Computed values

orthorhombic Dy4 Pb1 Te3 (2 0 1) in No. 65 by DFT (r2SCAN) (remark: on (201), N next to Dy, H to Dy and Pb) => r²SCAN barrier height ΔE‡ for dissociating adsorbed NH₃ 1.30 eV, kinetic barrier to dissociative adsorption of NH₃ gas with the r2SCAN meta-GGA 0.21 eV, r²SCAN transition state energy for dissociative chemisorption of NH₃ 0.207 eV
monoclinic Au7 Pd5 (3 1 3̄) in No. 12 by RPBE => E_vac − E_F 5.09 eV
hexagonal MnNiGa in P63/mmc by r2SCAN, from the Fermi surface => mean free-carrier plasma frequency ω_pl 5.99 eV
TaO in Pm-3m by DFT (r2SCAN) => magnetic moment 0.00 μB/atom